* rhombohedral BaOsF6 (#166), (11-20) facet, 7.5 Å thick layer: HISS total magnetic moment per atom 0.25 μ_B/atom
* tetragonal NdCuAl3 (#107): PBEsol+U+SOC total magnetic moment per atom 0.61 μ_B/atom
* orthorhombic Mn2Pt6Ni (#69): SOGGA (remark: not the ground state) total magnetic moment per atom 0.92 μ_B/atom
* ThCr2Si2-type RbCo2Se2 (#139), (100) facet, 7.6 Å thick layer: HSE03 total magnetic moment per atom 1.00 μ_B/atom
* cubic CoNi3Mn4 (#229): revTPSS total magnetic moment per atom 2.28 μ_B/atom
* delafossite SmCuO2, (11-20) facet, 3.6 Å thick layer: DFT (PBEsol) total magnetic moment per atom 1.25 μ_B/atom
* monoclinic Mo4ReS9Te (#8), freestanding sheet, 1 ML: DFT-LDA total magnetic moment per atom 0.00 μ_B/atom
* SrCoNi2 (R-3m), (11-20) surface, 6.0 Å film: DFT (PBEsol) total magnetic moment per atom 0.62 μ_B/atom
* KCo2Se2 (I4/mmm): HSE06 hybrid DFT (remark: doubtful: it relaxed to a cell whose proportions differ from the given one's by over 8%) total magnetic moment per atom 1.00 μ_B/atom
* Hf3Mn2Ir (P4/mmm), (101) surface, 12.0 Å film: HSE06 hybrid DFT total magnetic moment per atom 0.40 μ_B/atom
* cubic NaReF6 (#225): r²SCAN+D3(BJ)-ATM total magnetic moment per atom 0.25 μ_B/atom
* tetragonal Sr2MgRhO6 (#87), (100) facet, 8.3 Å thick layer: DFT (PBEsol) (remark: not the ground state; doubtful) total magnetic moment per atom 0.16 μ_B/atom
* tetragonal MnNi2 (#141): HSEsol total magnetic moment per atom 1.68 μ_B/atom
* tetragonal Pd5Ni (#123), (101) facet, 7.9 Å thick layer: HSE06 hybrid DFT total magnetic moment per atom 0.55 μ_B/atom
* rhombohedral CoPtNi5 (#160), (11-20) facet, 3.8 Å thick layer: r2SCAN meta-GGA total magnetic moment per atom 0.94 μ_B/atom
* orthorhombic Fe2PdAl2B2 (#65), (100) facet, 4.3 Å thick layer: HISS total magnetic moment per atom 0.79 μ_B/atom
* trigonal U2AsN2 (#164), (11-20) facet, 7.6 Å thick layer: TM total magnetic moment per atom 0.60 μ_B/atom
* triclinic BaSrIrBiO6 (#1): DFT (PBEsol) total magnetic moment per atom 0.16 μ_B/atom
* orthorhombic MgTbNi (#63): DFT (PBEsol) total magnetic moment per atom 2.04 μ_B/atom
* orthorhombic MnNi5 (#65), (100) facet, 5.2 Å thick layer: vdW-DF-cx total magnetic moment per atom 1.11 μ_B/atom
* tetragonal Nb5CrMn4 (#123), (110) facet, 6.4 Å thick layer: HSE06 hybrid DFT total magnetic moment per atom 0.77 μ_B/atom
* rhombohedral Fe2Ni5 (#166): DFT (PBEsol) total magnetic moment per atom 1.14 μ_B/atom
* Co2Ni3Al2 (C2/m), (100) surface, 11.2 Å film: AM05 total magnetic moment per atom 0.44 μ_B/atom
* tetragonal CoPdSi (#129), (100) facet, 14.0 Å thick layer: r2SCAN meta-GGA total magnetic moment per atom 0.14 μ_B/atom
* orthorhombic Ni5Sn (#65), (100) facet, 3.7 Å thick layer: HSE06 hybrid DFT (remark: doubtful) total magnetic moment per atom 0.71 μ_B/atom
* rhombohedral TiCo3 (#166), (0001) facet, 18.4 Å thick layer: r2SCAN meta-GGA (remark: doubtful) total magnetic moment per atom 0.74 μ_B/atom
* tetragonal FeRh2Ge (#139), (100) facet, 7.9 Å thick layer: HSE06 hybrid DFT total magnetic moment per atom 1.10 μ_B/atom
* monoclinic Fe2Pt2PdNi2 (#12), (100) facet, 8.1 Å thick layer: r²SCAN+rVV10 total magnetic moment per atom 1.31 μ_B/atom
* Ti6Fe2CoIr3 (I4mm): DFT (PBEsol) total magnetic moment per atom 0.06 μ_B/atom
* WTi2O6, slab cut parallel to the (10-10) plane, slab thickness of about 13 Å, indexed in the ordered cell, Ti atoms nearest the surface replaced with V: HISS total magnetic moment per atom 0.30 μ_B/atom
* Hf2Ni2Ga, (101) film, about 12 Å thick (on the ordered crystal's own axes), with Fe for the outermost Ni: HSEsol total magnetic moment per atom 0.10 μ_B/atom
* trigonal RhCo3Ni2 (#156), (11-20) facet, 6.3 Å thick layer: vdW-DF-C09 total magnetic moment per atom 1.18 μ_B/atom